vdW-DF-C09 gives tetragonal H8Si (I-4m2, tetragonal) (under 2 GPa) (remark: without LO-TO splitting) a top optical phonon of 4079 cm-1.

MACE-MPA-0 (machine-learned potential) predicts that hexagonal RuS2Sc6 (P-62m, hexagonal) (remark: without LO-TO splitting) has a top optical phonon of 252 cm-1.

PBEsol predicts that cubic Co4Fe8Ge3Pb (P-43m, cubic) (remark: without LO-TO splitting) has a top optical phonon of 304 cm-1.

PET-OMat-S (machine-learned potential) predicts that rhombohedral Co3Zn (R-3m, rhombohedral) (remark: without LO-TO splitting) has a top optical phonon of 275 cm-1.

PET-OMat-S (machine-learned potential) predicts that tetragonal PrSbSc (I4/mmm, tetragonal) (remark: without LO-TO splitting) has a top optical phonon of 209 cm-1.

SevenNet-0+D3(BJ) (machine-learned potential) gives ZrP2O6Cl2 (P-3m1) (remark: without LO-TO splitting) a top optical phonon of 1064 cm-1.

MACE-MPA-0 (machine-learned potential) gives orthorhombic Bi2SbSc (Cmc2_1, orthorhombic) (remark: doubtful: it relaxed to a cell whose proportions differ from the given one's by over 8%; without LO-TO splitting) a top optical phonon of 173 cm-1.

SevenNet-0 (machine-learned potential) predicts that LuCr4Cu3O12 (Im-3) (remark: without LO-TO splitting) has a top optical phonon of 538 cm-1.

PET-OMat-S (machine-learned potential) gives rhombohedral Al4AuCaGe2 (R-3m, rhombohedral) (remark: without LO-TO splitting) a top optical phonon of 285 cm-1.

SevenNet-0 (machine-learned potential) predicts that InGeTe2 (P4/mmm) (remark: without LO-TO splitting) has a top optical phonon of 95 cm-1.

r2SCAN predicts that cubic CrGeIr2 (Fm-3m, cubic) (remark: without LO-TO splitting) has a top optical phonon of 256 cm-1.

CHGNet 0.3.0 (machine-learned potential) gives trigonal Bi2MnO9Sr3 (P-3m1, trigonal) (remark: without LO-TO splitting) a top optical phonon of 556 cm-1.